At the DFT (PBE) level, trigonal Ga4In8PNSb10 (P3m1) (remark: doubtful: it includes the strain energy of another functional's geometry) shows an energy relative to the composition-weighted average of In4Ga2PSb5 and In4Ga2NSb5 in their P3m1 forms of 1.243 meV/atom.